First-principles data

At the HISS level, the ordered Mg$_{0.4}$Cd$_{0.6}$Se$_{0.4}$Te$_{0.6}$ (100) surface (Imm2, #44) (6.7 Å thick film) (remark: doubtful: the cells may differ in a second way, such as a distortion that only some of them made, so their differences needn't come from the stated change) shows a calculated electronic band gap of 2.59 eV. At the DFT (LDA) level, RuCo$_{2}$PtAl$_{4}$ (P4/mmm, #123) shows a calculated electronic band gap of 0.00 eV. According to DFT-PBEsol, YAgO (P4/nmm) has a calculated electronic band gap of 0.00 eV. According to hybrid DFT (HSE06), the K$_{2}$AuAgO$_{4}$ (010) surface (Amm2, #38) (6.4 Å thick film) has a calculated electronic band gap of 1.58 eV. At the DFT-PBEsol level, a (110) surface slab of ordered Rb$_{0.2}$K$_{0.8}$F (≈11-Å-thick layer, film plane {321} in the underlying cubic frame, outermost K exchanged for Na) shows a calculated electronic band gap of 4.55 eV. At the hybrid DFT (HSE06) level, the La$_{3}$AuAg$_{3}$ (100) surface (Imm2, #44) (7.4 Å thick film) shows a calculated electronic band gap of 0.00 eV. According to EV93, the LaScNi$_{2}$Si$_{2}$ (11$\bar{2}$0) surface (P$\bar{3}$m1, #164) (4.1 Å thick film) has a calculated electronic band gap of 0.00 eV. According to HISS, Zn$_{3}$Al$_{5}$ (R$\bar{3}$m, #166) has a calculated electronic band gap of 0.00 eV. According to HISS, the (010) surface of BaSbAs (P21/m) (4.3 Å film) has a calculated electronic band gap of 0.00 eV. According to hybrid DFT (HSE06), BaGa (P6$_{3}$/mmc, #194) has a calculated electronic band gap of 0.00 eV. At the r²SCAN+rVV10 level, the (101) surface of Hf2Co2Au (P4/mbm) (10.2 Å film) shows a calculated electronic band gap of 0.00 eV. At the WC level, the PtPd$_{2}$Te$_{3}$Se$_{3}$ (11$\bar{2}$0) surface (P3m1, #156) (7.8 Å thick film) shows a calculated electronic band gap of 0.00 eV.